First-principles data

Compound & System & Theory & Remark & Result \\
\hline
bare Ru(0001) & reaction [C4H9N]H* + Ru(EtCp)2 → [C4H9N]Ru(EtCp)* + EtCpH (Ru(EtCp)2 = bis(ethylcyclopentadienyl)ruthenium) at a full inhibitor layer of butylamine (bound by BuNH2 → C4H10N* + ½ H2; 2.5 per nm²), 1.57 nm² cell & rev-vdW-DF2//r2SCAN+rVV10 & not checked against measurements & energy of the adsorbed products relative to the separated reactants 1.22 eV \\
surface reaction BI* + H* → HI* + B* on the Cu(111) surface & - & r2SCAN+rVV10//rev-vdW-DF2 & not checked against measurements & reaction energy relative to isolated adsorbed species, without coadsorbate interactions 1.96 eV \\
the reaction Mo(N(CH3)2)* + H* → Mo* + HN(CH3)2* on Si-terminated hexagonal MoSi2(10-11) & - & RPBE//rev-vdW-DF2 & this method puts whole depositions too far uphill & reaction energy relative to isolated adsorbed species, without coadsorbate interactions 0.89 eV \\
methyl-terminated amorphous SiO₂ with residual OH (2.8 Si-CH₃ and 1.4 OH per nm²), a model of SiOCH & reaction CF3COOH → C2HO2F3(CH3)* (in which the surface's Si-C bond parts, with what it took from the surface in brackets), 1.45 nm² periodic slab model & rev-vdW-DF2//r2SCAN+rVV10 & not checked against measurements; one patch of a glass that a learned potential made; the slab may have a lower form & energy of the adsorbed products relative to the separated reactants -1.47 eV \\